1. gas-phase ion-pair formation e⁻ + BMeI2 → BMeI⁺ + I⁻ + e⁻: r2SCAN-D4//ωB97X-D3(BJ) (remark: not checked against measurements) thermochemical threshold energy at 0 K 6.99 eV
2. cyclo[CH(SiH)CHCHCHCH]* → cyclo[CH(Si)CHCHCHCH]* + H* on Co/Si-terminated CoSi$_{2}$(110): harmonic transition-state theory on optB88-vdW//rev-vdW-DF2 (remark: the same calculation in rev-vdW-DF2 missed its lab check on barriers; the saddle has no imaginary mode on a rigid slab) log10 of the forward rate constant in s⁻¹ (200 °C) 9.0, log10 of the forward rate constant in s⁻¹ (300 °C) 9.9, log10 of the forward rate constant in s⁻¹ (400 °C) 10.6, log10 of the backward rate constant in s⁻¹ (300 °C, per site at unit coverages) 7.9
3. rutile-structured TiO$_{2}$ with 2 aluminum substituted for titanium and 1 missing oxygen atom per 8 formula units, lowest arrangement found, (110) film strained 50% of the way to the lattice of SnO2, space group P1: r2SCAN+rVV10 (remark: not checked against measurements) share of O in the valence band edge 0.98, share of Ti in the conduction band edge 0.92, share of O in the conduction band edge 0.08
4. gaseous VBr2, name: vanadium dibromide: ωB97M-V without VV10//ωB97X-D3(BJ) (remark: not checked against measurements) mean static electronic polarizability 11.4 Å³
5. adsorbed CF$_{3}$ on Ru(0001): rev-vdW-DF2 net Bader charge on the adsorbate -0.49 e, work function change on adsorption (one adsorbate per 1.02 nm²) 0.31 eV, highest harmonic wavenumber of the adsorbate 1026 cm-1
6. GaN, O–vacancy complex (O$_\text{N}$–V$_\text{Ga}$), charge 0, spin 1, about Cs symmetry, nucleus: Ga with 4 N at 1.93 to 1.94 Å, 1.93 Å from the atom with the most spin, mean of 2 alike: r2SCAN on HSE06 geometries (remark: the ground state is unsure; the isotropic part lacks core polarization; in a test radical the isotropic part was over 25% off the all-electron value) isotropic ⁶⁹Ga hyperfine coupling a -49.5 MHz, axial ⁶⁹Ga hyperfine coupling b (A∥ = a + 2b) 1.75 MHz
7. fluorine-terminated 4H-SiC(0001) with one Si-F bond per top-layer Si atom, etch step (*C)3SiF + HF(g) → (*C)2SiF2 + *CH (HF breaking the Si-C back bond), A$_{cell}$ = 0.98 nm²: rev-vdW-DF2//r2SCAN+rVV10 (remark: not checked against measurements; on the hexagonally stacked one of this polytype's two terraces) adsorption energy before reaction (negative if bound) -0.07 eV, reaction energy (from the separated reactants to the product) 1.31 eV
8. GaAs, O substitutional on As (O$_\text{As}$), charge state -1, off-center O, free-carrier scattering neglected, defect concentration 1×10²⁰ cm⁻³, 300 K, RTA: PBEsol (partly with r2SCAN force constants) + T-matrix and Boltzmann transport (remark: the same calculation in r2SCAN missed its lab check on dopants that give free carriers; the defect's scattering is probably a little low; from a small supercell, whose images affect the defect strongly; rough, as an atom is too loosely held to be harmonic) phonon frequency (below which 50% of the heat is carried) 1.9 THz, phonon mean free path (below which 50% of the heat is carried) 41 nm
9. gaseous TiCl3(AsH3), name: (arsine)trichlorotitanium: ωB97M-V//ωB97X-D3(BJ) (remark: not checked against measurements) adiabatic ionization energy 7.72 eV
10. SiO$_{2}$/Si$_{3}$N$_{4}$ interface, N atom (bonded to 1 H at 1.01 Å and 2 Si at 1.71 to 1.74 Å; 2.9 Å into the amorphous Si3N4 from the interface) in a stack: HSE06 (remark: one small model of the interface) intrinsic-atomic-orbital (IAO) charge of N (ground state) -1.03 e
11. gas-phase reaction Mg(EtCp)2 + H2O → Mg(EtCp)(OH) + EtCpH: transition-state theory on CCSD(T)//PBE0-D3(BJ) (remark: not checked against measurements; the saddle lies below the separated products; the barrier from the reactants' complex may be much higher) log10 of the rate per molecule in s⁻¹ under 100 Pa of the co-reactant (200 °C) 0.1, log10 of the rate per molecule in s⁻¹ under 100 Pa of the co-reactant (300 °C) 0.5, log10 of the rate per molecule in s⁻¹ under 100 Pa of the co-reactant (400 °C) 0.9
12. vacancy-compensated Ge-doped rocksalt Al$_{0.75}$Sc$_{0.25}$N (Ge on 12.5% and vacancies on 4.17% of all cation sites), fully relaxed, single Al$_{28}$Sc$_{12}$Ge$_{6}$N$_{48}$ SQS: r²SCAN (remark: the same calculation in HSE06 missed its lab check) calculated band gap (counting any defect levels) 2.31 eV
13. clean RuAl(110) surface, N atom (in C6H18N3Sn; bonded to 2 C and Sn; one of 2 alike) of reacted Sn(NMe2)4 (split into C6H18N3Sn (on Al and Ru) and C2H6N (on Al and Ru)), adsorption density 1.00 nm⁻²: r2SCAN+rVV10 (remark: other products may be lower) bond length N-C 1.44 Å, bond length N-Sn 2.06 Å, height above the adsorbate-free surface's top heavy atom 3.8 Å
14. H adatom on Ir(111) precovered with 2.9 CH$_{2}$CHCH$_{2}$ per nm², slab cell with a surface area of 1.03 nm²: r2SCAN+rVV10//rev-vdW-DF2 (remark: the same calculation in rev-vdW-DF2 missed its lab check on clean surfaces) formation energy (against H2(g)) -0.67 eV, change in adsorption energy from the clean surface (positive if weaker) -0.05 eV
15. wurtzite AlN with Mg on 16.7% of the cation sites and Ta on 8.33% of the cation sites, (0001) film at +3% biaxial strain, one quasi-random Al36Mg8Ta4N48 cell: r2SCAN+rVV10 volume per cation site 22.70 Å³, c/a ratio 1.492, mean internal parameter u 0.3968, mean in-plane stress (positive if tensile) 10.0 GPa
16. amorphous InGaZnO4 (cooled at 270 K/ps), Zn atom (bonded to 5 O; to 4 O without the defect; 3.71 Å from the defect) at interstitial H (charge +1; as a hydroxyl; nearest metals Ga at 2.5 Å, In at 2.7 Å, Zn at 3.0 Å, In at 3.2 Å and Ga at 3.6 Å): LAK on r2SCAN geometries (remark: such values missed their lab check; a learned potential made the glass) quadrupole coupling C_Q of ⁶⁷Zn 24.0 MHz
17. gaseous IrBr2⁻, triplet, anion of: iridium dibromide: B2GP-PLYP-D3(BJ)//ωB97X-D3(BJ) (remark: the singlet is spin-contaminated, so the true gap is probably about twice this) electronic energy of the singlet relative to the triplet 0.43 eV
18. Tb-doped tetragonal (P42/nmc) HfO$_{2}$ with Tb on 12.5% of cation sites and compensating vacancies on 3.12% of O sites, fully relaxed, single Hf$_{28}$Tb$_{4}$O$_{62}$ SQS: r²SCAN (remark: not checked against measurements; the tetragonal cell is distorted, and is tetragonal only on average) shortest edge of the pseudocubic cell 5.129 Å, middle edge of the pseudocubic cell 5.130 Å, longest edge of the pseudocubic cell 5.149 Å
19. Hf$_{0.5}$Zr$_{0.5}$O$_{2}$:Lu (Pca2₁, 6.25% cation-site substitution, 1.56% of O sites vacant for charge balance), (001) epitaxial film, 0% biaxial strain, alloy modeled by one Hf$_{15}$Zr$_{15}$Lu$_{2}$O$_{63}$ SQS: r2SCAN+rVV10 effective coordination number of O 3.4, mean bond length of O 2.139 Å
20. a-SiO$_{2}$ slab with 4.1 surface OH per nm², reaction O-H* + Zr(NMe2)4 → O-Zr(NMe2)3* + HNMe2 (Zr(NMe2)4 = tetrakis(dimethylamido)zirconium) at a full inhibitor layer of acetic acid (bound by AcOH + OH* → C2H3O2* + H2O; 3.4 per nm²), at a gas pressure of 10 Pa, in a 1.45 nm² simulation cell: transition-state theory on r2SCAN+rVV10 (remark: not checked against measurements; from a constrained structure, not a true saddle; one patch of a glass that a learned potential made; the slab has a lower form; with estimated vibrations) log10 of the net rate per site in s⁻¹, ignoring competing reactions (150 °C) -5.8, log10 of the net rate per site in s⁻¹, ignoring competing reactions (250 °C) -5.7, log10 of the net rate per site in s⁻¹, ignoring competing reactions (350 °C) -5.6
21. Si, Pt on a lattice site (Pt$_\text{Si}$), net magnetization 1 μB (q = +1), 0 μB (q = 0): DD-r2SCAN (remark: the spin is unsure; such values missed their lab check) relaxation energy (charge +1, from the geometry of charge 0) 0.14 eV, Huang Rhys factor (charge +1, from the geometry of charge 0) 11, effective phonon energy (charge +1, along the +1/0 configuration coordinate) 13 meV, relaxation energy (charge 0, from the geometry of charge +1) 0.17 eV, Huang Rhys factor (charge 0, from the geometry of charge +1) 8.8, effective phonon energy (charge 0, along the +1/0 configuration coordinate) 19 meV
22. amorphous In-Ga-Zn oxide (In:Ga:Zn = 2:1:1), O atom (bonded to 1 In and 2 Ga; 3.93 Å from the defect) at an O vacancy holding one H (charge +1; as H on metal; the missing O was bonded to 3 In and 1 Zn; nearest metals In at 1.9 Å, In at 2.2 Å, In at 2.3 Å, Ga at 3.5 Å and Zn at 3.5 Å): HSE06 on r2SCAN geometries (remark: such values missed their lab check; a learned potential made the glass; includes a lasting rearrangement of the glass) quadrupole coupling C_Q of ¹⁷O 5.93 MHz
23. isolated system of one neutral iodine atom and one neutral platinum atom, lowest electronic state obtained, classical binary collision, repulsive part of the potential only, energy in the centre-of-mass frame: scalar-relativistic MP2 (remark: not checked against measurements) momentum-transfer cross section (at 100 eV) 5.73 Å², momentum-transfer cross section (at 300 eV) 3.86 Å², momentum-transfer cross section (at 1000 eV) 2.25 Å²
24. (11-20)-plane 180° domain wall of wz-Al$_{0.167}$Sc$_{0.417}$Ga$_{0.417}$N, armchair polarity-inversion boundary, single sample of random alloy occupancy over 240 sites: r2SCAN+rVV10 lattice constant a (of a single domain) 3.328 Å, lattice constant c (of a single domain) 5.114 Å